Simulation summary

polar Pca2₁ Hf0.5Zr0.5O2 with cation-site La and anion-site H fractions of 6.25% and 3.12% respectively, σ = 0, Hf15Zr15La2O62H2 SQS (one configuration), homogeneous P reversal through Pbcm, O anions traversing the metal planes; r2SCAN+rVV10; mean anion shift relative to the cation sublattice: 0.712 angstrom; path-averaged Z* per anion: -1.96 e
Zn/W co-substituted Pca2₁ Hf0.5Zr0.5O2 (Zn on 3.12% of cation sites, W on 3.12% of cation sites), σ = 0, Hf15Zr15ZnWO64 SQS (one configuration), homogeneous P reversal through Pbcm, O anions traversing the metal planes; r2SCAN+rVV10; mean anion shift relative to the cation sublattice: 0.704 angstrom; path-averaged Z* per anion: -2.03 e
wurtzite AlN with Sr on 8.33% of the cation sites and Si on 8.33% of the cation sites, stress-free, one quasi-random Al40Sr4Si4N48 cell, uniform polarization reversal through the layered hexagonal structure; r2SCAN+rVV10; mean anion shift relative to the cation sublattice: 1.208 angstrom; path-averaged Z* per anion: -2.97 e
polar orthorhombic (Pca21) HfO2 with Y on 6.25% of the cation sites and Ta on 6.25% of the cation sites, (001) film at +2% biaxial strain, one quasi-random Hf28Y2Ta2O64 cell, uniform polarization reversal with oxygen crossing the cation planes, through Pbcm; r2SCAN+rVV10; mean anion shift relative to the cation sublattice: 0.727 angstrom; path-averaged Z* per anion: -2.09 e